Simulation summary

* N1 P3 Pt2 (space group P2₁, #4): rSCAN (remark: doubtful: it includes the strain energy of another functional's geometry) mixing energy relative to PtN₂ and PtP₂ in the Pa-3 structure 57.93 meV atom⁻¹